formula & system & functional & remark & result \\
\hline
CH2CH* → CH2* + CH* reaction on nickel-terminated δ-Ni2Si(100) (axes b < a < c) & - & r²SCAN+rVV10//rev-vdW-DF2 & not checked against measurements & reaction energy with each species adsorbed separately 0.75 eV \\
adsorbate-free Al(111) & reaction HfCl4 → HfCl3* + Cl* (dissociative adsorption), 1.10 nm² surface cell & rev-vdW-DF2//r²SCAN+rVV10 & not checked against measurements & adsorption energy of the reactant before it reacts (negative values mean binding) -0.87 eV; E(product) − E(separated reactants) -0.62 eV \\